LaIrSi2 (Cmcm): calculated and measured properties

Band gap. Calculations give 0.00 eV with DFT-r2SCAN, 0.00 eV with TM, 0.00 eV with DFT-HSE06, 0.00 eV with r2SCAN+rVV10, 0.00 eV with DFT-PBE, 0.00 eV with HISS, 0.00 eV with optB88-vdW, 0.00 eV with optB86b-vdW, 0.00 eV with DFT-PBEsol and 0.00 eV with r2SCAN+rVV10+SOC. Experiment gives 0 eV (oC16 (CeNiSi2 type), a metal, no gap).

Superconducting temperature. Calculations give 3.2 K with isotropic Eliashberg theory in r2SCAN, 2 K with isotropic Eliashberg theory in PBEsol, 2.1 K with anisotropic Eliashberg theory in PBEsol and 3.3 K with anisotropic Eliashberg theory in r2SCAN. In the lab it is 2.03 K (oC16 (CeNiSi2 type)).